Computed values

HSE06+D3(BJ) gives Br3CsV [P6_3/mmc] (ε_biax = +4.5% in the (10-10) plane) (remark: not the ground state) a maximum spin magnetic moment on a single atom of 2.571 μB. As measured, unstrained Br3CsV (CsNiCl3 type, P63/mmc) has an ordered moment of 1.8 μB (for V, extrapolated to 0 K, neutron diffraction).
PBEsol gives ordered NaBiS1.5Se0.5 [Imm2] (remark: doubtful: it includes the strain energy of another functional's geometry) a formation energy of -0.73 eV atom⁻¹.
PBEsol predicts that Ge2NbReSi2 [Cm] (ε_biax = +1% in the (001) plane) has an a-axis length of 8.806 Å, a cell parameter along the b axis of 3.285 Å, a length of lattice vector c of 6.535 Å, a D_calc of 9.128 g cm⁻³, an avg. NN distance rNN of 2.646 Å and a distance from germanium to the closest atom in its first coordination shell of 2.665 Å.
EAM (force field) gives Co3PdPt2 [P3m1] (remark: without LO-TO splitting) a highest Γ-point phonon frequency of 279 cm-1.